{"formula": "CaN2I2", "sg": "C2/m", "xc": "r2SCAN+rVV10 shifted to the HSE06 gap", "refractive index at 589 nm at 6° to the c axis": 1.76, "refractive index at 589 nm for light polarized along b": 1.80, "refractive index (589 nm, nearly ⊥ bc plane)": 1.85}
{"formula": "K₂IF", "sg": "P4/nmm", "xc": "r2SCAN+rVV10 shifted to the HSE06 gap", "ordinary refractive index at 589 nm": 1.68, "refractive index n in the crystallographic c direction at λ = 589 nm": 1.66}